W2Mo2NbCrC6 (Cm, #8) was studied in DFT (r2SCAN), where its mean distance from Cr to its 6 nearest neighbours equals 2.172 Å and its mean distance from Nb to its 6 nearest neighbours equals 2.203 Å.